First-principles data

When Ag [Fm-3m] (at 6 GPa) is calculated with WC, the average DOS within approximately ±0.2 eV of the Fermi level is 0.251 states/eV per atom, the Fermi velocity averaged over the Fermi surface is 14.71 10⁵ m/s, the polarization-averaged intraband plasma energy is 9.473 eV and the directionally averaged resistivity–mean free path product is 8.177 10⁻¹⁶ Ω m². As measured, Ag (Fm-3m) at ambient pressure has a plasma energy of 9 eV. We ran AM05 on Hg<sub>2</sub>AsF [P-6m2] (+1.5% biaxial strain in the (0001) plane) and found that its average DOS within approximately ±0.2 eV of the Fermi level is 0.293 states/eV per atom and its Fermi velocity averaged over the Fermi surface is 5.658 10⁵ m/s. When TaMo<sub>2</sub>B<sub>6</sub> [P6/mmm] is calculated with SCAN, the average DOS within approximately ±0.2 eV of the Fermi level is 0.455 states/eV per atom. When Cu<sub>2</sub>PbP<sub>2</sub>Cl<sub>2</sub> [Fmm2] is calculated with TPSS, the average DOS within approximately ±0.2 eV of the Fermi level is 0.329 states/eV per atom. We ran GGA-PBE on ZrVSiGe [Pmm2] (-2.4% biaxial strain in the (001) plane) and found that its average DOS within approximately ±0.2 eV of the Fermi level is 0.973 states/eV per atom, its strain energy per atom is 14.31 meV/atom and its avg. in-plane stress (+ = tension) is -5.400 GPa. When CdSb [P4/mmm] (on the lattice of InSb) is calculated with SCAN, the average DOS within approximately ±0.2 eV of the Fermi level is 0.476 states/eV per atom. We ran r2SCAN+rVV10 on GeSSe [P3m1] (-2% uniaxial strain along [11-20]) and found that its average DOS within approximately ±0.2 eV of the Fermi level is 0.165 states/eV per atom. We ran r²SCAN on HfCoSi2 [Pmmm] and found that its average DOS within approximately ±0.2 eV of the Fermi level is 0.543 states/eV per atom and its Fermi velocity averaged over the Fermi surface is 4.275 10⁵ m/s. When Cu<sub>2</sub>ZnSiO<sub>4</sub> [P-3m1] is calculated with GGA-PBEsol (remark: doubtful), the average DOS within approximately ±0.2 eV of the Fermi level is 0.321 states/eV per atom. We ran LDA on PbGeBiAs [R3m] (-0.75% biaxial strain in the (10-10) plane) and found that its average DOS within approximately ±0.2 eV of the Fermi level is 0.321 states/eV per atom, its Fermi velocity averaged over the Fermi surface is 10.59 10⁵ m/s, its strain energy per atom is 1.009 meV/atom and its avg. in-plane stress (+ = tension) is -0.861 GPa. When MnFePtNi [Pmmm] (+3% biaxial strain in the (010) plane) is calculated with GGA-PBEsol (remark: not the ground state), the average DOS within approximately ±0.2 eV of the Fermi level is 1.281 states/eV per atom, the Fermi velocity averaged over the Fermi surface is 2.767 10⁵ m/s, the spin polarization ratio near the Fermi energy is 26.87 %, the maximum spin magnetic moment on a single atom is 2.757 Bohr magnetons and the avg. in-plane stress (+ = tension) is 6.563 GPa. We ran optB88-vdW on TaMoSe<sub>4</sub> [Cm] (-2% biaxial strain in the (100) plane) and found that its average DOS within approximately ±0.2 eV of the Fermi level is 0.571 states/eV per atom. When YHfC<sub>4</sub> [Pmmm] (+1% biaxial strain in the (001) plane) is calculated with GGA-PBEsol, the average DOS within approximately ±0.2 eV of the Fermi level is 0.207 states/eV per atom, the strain energy per atom is 3.814 meV/atom and the avg. in-plane stress (+ = tension) is 6.085 GPa. We ran LDA on HfPdTe<sub>4</sub> [P2/m] and found that its average DOS within approximately ±0.2 eV of the Fermi level is 0.505 states/eV per atom. We ran GGA-PBE on NbW<sub>2</sub> [Fmmm] (+2.4% biaxial strain in the (001) plane, other dimensions held) and found that its average DOS within approximately ±0.2 eV of the Fermi level is 0.488 states/eV per atom, its Fermi velocity averaged over the Fermi surface is 7.201 10⁵ m/s, its strain energy per atom is 31.60 meV/atom and its avg. in-plane stress (+ = tension) is 12.17 GPa. When body-centered cubic magnesium metal is calculated with r²SCAN, the average DOS within approximately ±0.2 eV of the Fermi level is 0.398 states/eV per atom and the Fermi velocity averaged over the Fermi surface is 11.28 10⁵ m/s. When PtPdNi<sub>2</sub>Si<sub>4</sub> [Pm] is calculated with revPBE, the average DOS within approximately ±0.2 eV of the Fermi level is 0.334 states/eV per atom. When Sr2ZrVS6 [P-3m1] is calculated with GGA-PBE, the average DOS within approximately ±0.2 eV of the Fermi level is 0.381 states/eV per atom, the spin polarization ratio near the Fermi energy is 56.30 % and the maximum spin magnetic moment on a single atom is 0.569 Bohr magnetons. We ran r2SCAN+D4 on silver gallium oxide [P4/mmm] (remark: doubtful) and found that its average DOS within approximately ±0.2 eV of the Fermi level is 0.148 states/eV per atom. When NaFe2O3 [P-3m1] is calculated with GGA-PBE (remark: not the ground state; doubtful), the average DOS within approximately ±0.2 eV of the Fermi level is 0.349 states/eV per atom and the spin polarization ratio near the Fermi energy is -97.44 %. We ran r²SCAN on Cr<sub>2</sub>In [I4/mmm] and found that its average DOS within approximately ±0.2 eV of the Fermi level is 0.776 states/eV per atom and its Fermi velocity averaged over the Fermi surface is 3.425 10⁵ m/s. We ran GGA-PBE on YAuAs2 [P4/nmm] (on the lattice of YCuAs2) and found that its average DOS within approximately ±0.2 eV of the Fermi level is 0.285 states/eV per atom. When rock-salt hafnium mononitride [Fm-3m] is calculated with LDA, the average DOS within approximately ±0.2 eV of the Fermi level is 0.296 states/eV per atom and the Fermi velocity averaged over the Fermi surface is 11.11 10⁵ m/s. We ran r²SCAN on TiAl [P4/nmm] (+3% uniaxial strain along [110]) and found that its average DOS within approximately ±0.2 eV of the Fermi level is 0.894 states/eV per atom and its axial stress under uniaxial loading (tensile positive) is 1.570 GPa.